First-principles data

HSEsol predicts that monoclinic ZrCrAgTe4 (P2/m, #10) has a magnetization M of 0.42 μB/atom.

LAK predicts that monoclinic CrF2 (P21/c, #14) (+2.25% [100] uniaxial strain) has a magnetization M of 1.33 μB/atom.

DFT-PBEsol gives tetragonal VMnSr2O6 (P4/mmm, #123) a magnetization M of 0.28 μB/atom.

HSEsol predicts that Sr3Fe2O5 (Immm) (-1% biaxial strain in the (001) plane) (remark: doubtful) has a magnetization M of 0.80 μB/atom.

DFT-PBE gives tetragonal Ga2Fe3Mn3C2 (P-4m2, #115) (remark: doubtful) a magnetization M of 0.86 μB/atom.

revPBE predicts that tetragonal ordered Fe2As0.5P0.5 (P4mm, #99) (biaxially strained by +2.4% in the (001) plane) has a magnetization M of 0.00 μB/atom.

PBE+U gives Gd2Co3Si5 (Ibam) a magnetization M of 1.46 μB/atom.

SCAN predicts that tetragonal MnTiSr2O6 (P4/mmm, #123) (biaxially strained by +0.8% in the (001) plane) (remark: not the ground state) has a magnetization M of 0.30 μB/atom.